| Compound | System | Method | Remark | Result |
|---|---|---|---|---|
| Au ad-cluster of 6 atoms on Ta(110) | most stable structure that is 3D or stands on the surface | r²SCAN+rVV10 | - | shortest Au-Au distance within the cluster 2.71 Å; shortest distance to a surface Ta atom 2.67 Å; net Bader charge on the cluster -3.46 e; net Hirshfeld spin moment on the cluster 0.0 μB; adhesion energy against the free cluster frozen in this shape (positive if bound) 18.09 eV |
| 4-atom Au cluster on θ-TaN(0001) with a full layer of NH in the sites of the next N | energetically best arrangement flat on the substrate | GGA-PBEsol | an idealized termination | shortest Au-Au distance within the cluster 2.51 Å; shortest distance to a surface H atom 2.13 Å; net Bader charge on the cluster -0.53 e; net Hirshfeld spin moment on the cluster 0.0 μB; adhesion energy against the free cluster frozen in this shape (positive if bound) 1.35 eV |
| a 2-atom Au cluster on bare wurtzite ZnO(10-10) | lowest heaped or upright form | r²SCAN+rVV10 | - | shortest Au-Au distance within the cluster 2.47 Å; shortest distance to a surface O atom 2.14 Å; net Bader charge on the cluster -0.10 e; net Hirshfeld spin moment on the cluster 0.0 μB; adhesion energy against the free cluster frozen in this shape (positive if bound) 1.92 eV |
| Au ad-cluster of 3 atoms on Pt(111) | energetically best arrangement flat on the substrate | r²SCAN+rVV10 | the program warned about an electronic state | shortest Au-Au distance within the cluster 2.79 Å; shortest distance to a surface Pt atom 2.68 Å; net Bader charge on the cluster 0.02 e; net Hirshfeld spin moment on the cluster 0.0 μB; adhesion energy against the free cluster frozen in this shape (positive if bound) 6.87 eV |
| Au ad-cluster of 6 atoms on Ru(0001) | most stable structure that is 3D or stands on the surface | r²SCAN+rVV10 | - | shortest Au-Au distance within the cluster 2.67 Å; shortest distance to a surface Ru atom 2.65 Å; net Bader charge on the cluster -1.15 e; net Hirshfeld spin moment on the cluster 0.0 μB; adhesion energy against the free cluster frozen in this shape (positive if bound) 11.79 eV |
| Au_6 cluster on α-cristobalite SiO2(101) with 4.9 single silanols per nm² | most stable structure that is 3D or stands on the surface | r²SCAN+rVV10 | - | shortest Au-Au distance within the cluster 2.58 Å; shortest distance to a surface O atom 2.36 Å; net Bader charge on the cluster -0.03 e; net Hirshfeld spin moment on the cluster 0.0 μB; adhesion energy against the free cluster frozen in this shape (positive if bound) 1.70 eV |
| 3-atom Au cluster on the bare α-Al2O3(0001) surface | most stable structure that is 3D or stands on the surface | r²SCAN+rVV10 | - | shortest Au-Au distance within the cluster 2.53 Å; shortest distance to a surface O atom 2.11 Å; net Bader charge on the cluster -0.16 e; net Hirshfeld spin moment on the cluster 0.8 μB; adhesion energy against the free cluster frozen in this shape (positive if bound) 2.77 eV |
| Au ad-cluster of 6 atoms on Rh(111) | most stable structure that is 3D or stands on the surface | GGA-PBEsol | - | shortest Au-Au distance within the cluster 2.64 Å; shortest distance to a surface Rh atom 2.63 Å; net Bader charge on the cluster -0.60 e; net Hirshfeld spin moment on the cluster 0.0 μB; adhesion energy against the free cluster frozen in this shape (positive if bound) 9.66 eV |
| supported Au_3 cluster on bare m-HfO2(-111) | most stable structure that is 3D or stands on the surface | r²SCAN+rVV10 | - | shortest Au-Au distance within the cluster 2.55 Å; shortest distance to a surface O atom 2.07 Å; net Bader charge on the cluster -0.13 e; net Hirshfeld spin moment on the cluster 0.8 μB; adhesion energy against the free cluster frozen in this shape (positive if bound) 3.09 eV |
| Au ad-cluster of 5 atoms on Al(111) | energetically best arrangement flat on the substrate | r²SCAN+rVV10 | - | shortest Au-Au distance within the cluster 2.82 Å; shortest distance to a surface Al atom 2.49 Å; net Hirshfeld spin moment on the cluster 0.0 μB; adhesion energy against the free cluster frozen in this shape (positive if bound) 10.85 eV |
| ZrN(100)-supported Au_5 cluster (bare support) | most stable structure that is 3D or stands on the surface | r²SCAN+rVV10 | the program warned about an electronic state | shortest Au-Au distance within the cluster 2.74 Å; shortest distance to a surface Zr atom 2.78 Å; net Bader charge on the cluster -2.71 e; net Hirshfeld spin moment on the cluster 0.0 μB; adhesion energy against the free cluster frozen in this shape (positive if bound) 9.72 eV |
| 3-atom Au cluster on the clean buckled-dimer Ge(100)-p(2×2) surface | most stable structure that is 3D or stands on the surface | r²SCAN+rVV10 | may include a change of the surface itself; an atom lies within the surface | shortest Au-Au distance within the cluster 2.63 Å; shortest distance to a surface Ge atom 2.41 Å; net Bader charge on the cluster -0.71 e; net Hirshfeld spin moment on the cluster 0.0 μB; adhesion energy against the free cluster frozen in this shape (positive if bound) 5.35 eV |
| Au ad-cluster of 5 atoms on Mo(110) | most stable structure that is 3D or stands on the surface | r²SCAN+rVV10 | - | shortest Au-Au distance within the cluster 2.68 Å; shortest distance to a surface Mo atom 2.68 Å; net Bader charge on the cluster -2.12 e; net Hirshfeld spin moment on the cluster 0.0 μB; adhesion energy against the free cluster frozen in this shape (positive if bound) 12.76 eV |
| GaAs(110)-supported Au_4 cluster (bare support) | most stable structure that is 3D or stands on the surface | r²SCAN+rVV10 | - | shortest Au-Au distance within the cluster 2.58 Å; shortest distance to a surface As atom 2.38 Å; net Bader charge on the cluster -0.63 e; net Hirshfeld spin moment on the cluster 0.0 μB; adhesion energy against the free cluster frozen in this shape (positive if bound) 4.90 eV |
| Au_6 cluster adsorbed on bare tetragonal W2N(001) adopting the β-Mo2N structure | most stable structure that is 3D or stands on the surface | GGA-PBEsol | the surface is metastable, as it has a lower form | shortest Au-Au distance within the cluster 2.61 Å; shortest distance to a surface W atom 2.68 Å; net Bader charge on the cluster -2.06 e; net Hirshfeld spin moment on the cluster 0.0 μB; adhesion energy against the free cluster frozen in this shape (positive if bound) 11.59 eV |
| TaC(100)-supported Au_3 cluster (bare support) | energetically best arrangement flat on the substrate | r²SCAN+rVV10 | - | shortest Au-Au distance within the cluster 2.61 Å; shortest distance to a surface C atom 2.23 Å; net Bader charge on the cluster -0.92 e; net Hirshfeld spin moment on the cluster 0.0 μB; adhesion energy against the free cluster frozen in this shape (positive if bound) 5.46 eV |
| GaN(10-10)-supported Au_2 cluster (bare support) | energetically best arrangement flat on the substrate | r²SCAN+rVV10 | - | shortest Au-Au distance within the cluster 2.55 Å; shortest distance to a surface N atom 2.13 Å; net Bader charge on the cluster -0.16 e; net Hirshfeld spin moment on the cluster 0.0 μB; adhesion energy against the free cluster frozen in this shape (positive if bound) 3.36 eV |
| Au2 cluster adsorbed on monolayer WS2 | energetically best arrangement flat on the substrate | r²SCAN+rVV10 | - | shortest Au-Au distance within the cluster 2.53 Å; shortest distance to a surface S atom 2.49 Å; net Bader charge on the cluster 0.00 e; net Hirshfeld spin moment on the cluster 0.0 μB; adhesion energy against the free cluster frozen in this shape (positive if bound) 0.83 eV |
| Au ad-cluster of 2 atoms on Ir(111) | energetically best arrangement flat on the substrate | r²SCAN+rVV10 | - | shortest Au-Au distance within the cluster 2.78 Å; shortest distance to a surface Ir atom 2.68 Å; net Bader charge on the cluster -0.15 e; net Hirshfeld spin moment on the cluster 0.0 μB; adhesion energy against the free cluster frozen in this shape (positive if bound) 4.97 eV |
| cluster of 4 Au atoms on the clean W termination of WC(0001) | energetically best arrangement flat on the substrate | r²SCAN+rVV10 | - | shortest Au-Au distance within the cluster 2.86 Å; shortest distance to a surface W atom 2.66 Å; net Bader charge on the cluster -2.03 e; net Hirshfeld spin moment on the cluster 0.0 μB; adhesion energy against the free cluster frozen in this shape (positive if bound) 10.78 eV |
| 6-atom Au cluster on single-layer hexagonal BN | most stable structure that is 3D or stands on the surface | r²SCAN+rVV10 | - | shortest Au-Au distance within the cluster 2.59 Å; shortest distance to a surface N atom 2.62 Å; net Bader charge on the cluster -0.11 e; net Hirshfeld spin moment on the cluster 0.0 μB; adhesion energy against the free cluster frozen in this shape (positive if bound) 1.16 eV |
| Au_4 on TiN(111) whose next N layer is fully replaced by NH | most stable structure that is 3D or stands on the surface | r²SCAN+rVV10 | an idealized termination | shortest Au-Au distance within the cluster 2.53 Å; shortest distance to a surface N atom 2.09 Å; net Bader charge on the cluster -0.26 e; net Hirshfeld spin moment on the cluster 0.0 μB; adhesion energy against the free cluster frozen in this shape (positive if bound) 2.52 eV |
| Au ad-cluster of 4 atoms on W(110) | most stable structure that is 3D or stands on the surface | r²SCAN+rVV10 | - | shortest Au-Au distance within the cluster 2.70 Å; shortest distance to a surface W atom 2.69 Å; net Bader charge on the cluster -1.66 e; net Hirshfeld spin moment on the cluster 0.0 μB; adhesion energy against the free cluster frozen in this shape (positive if bound) 11.01 eV |
| a 4-atom Au cluster on bare AlN(10-10) | lowest heaped or upright form | r²SCAN+rVV10 | - | shortest Au-Au distance within the cluster 2.53 Å; shortest distance to a surface N atom 2.07 Å; net Bader charge on the cluster -0.79 e; net Hirshfeld spin moment on the cluster 0.0 μB; adhesion energy against the free cluster frozen in this shape (positive if bound) 5.85 eV |
| a 6-atom Au cluster on bare β-Si3N4(0001) | lowest heaped or upright form | r²SCAN+rVV10 | the surface is metastable, as it has a lower form | shortest Au-Au distance within the cluster 2.53 Å; shortest distance to a surface N atom 2.08 Å; net Bader charge on the cluster -0.66 e; net Hirshfeld spin moment on the cluster 0.0 μB; adhesion energy against the free cluster frozen in this shape (positive if bound) 9.78 eV |
| Au_6 on graphene | most stable structure that is 3D or stands on the surface | r²SCAN+rVV10 | - | shortest Au-Au distance within the cluster 2.59 Å; shortest distance to a surface C atom 2.80 Å; net Bader charge on the cluster -0.05 e; net Hirshfeld spin moment on the cluster 0.0 μB; adhesion energy against the free cluster frozen in this shape (positive if bound) 0.98 eV |
| Au ad-cluster of 5 atoms on Ag(111) | most stable structure that is 3D or stands on the surface | r²SCAN+rVV10 | - | shortest Au-Au distance within the cluster 2.72 Å; shortest distance to a surface Ag atom 2.72 Å; net Bader charge on the cluster -0.82 e; net Hirshfeld spin moment on the cluster 0.0 μB; adhesion energy against the free cluster frozen in this shape (positive if bound) 8.32 eV |
| a 6-atom Au cluster on bare MgO(100) | lowest flat-lying form | r²SCAN+rVV10 | the flat form isn't level | shortest Au-Au distance within the cluster 2.63 Å; shortest distance to a surface O atom 2.36 Å; net Bader charge on the cluster -0.62 e; net Hirshfeld spin moment on the cluster 0.0 μB; adhesion energy against the free cluster frozen in this shape (positive if bound) 3.03 eV |
| a 3-atom Au cluster on Si(111), with one CH3 on each top Si atom | lowest flat-lying form | r²SCAN+rVV10 | may include a change of the surface itself | shortest Au-Au distance within the cluster 2.53 Å; shortest distance to a surface H atom 2.70 Å; net Bader charge on the cluster -0.45 e; net Hirshfeld spin moment on the cluster 0.5 μB; adhesion energy against the free cluster frozen in this shape (positive if bound) 1.07 eV |